r²SCAN predicts that η-Cu2In (space group P63/mmc) has a product of resistivity and electron mean free path along the least favourable axis of 17.1 ×10⁻¹⁶ Ω m².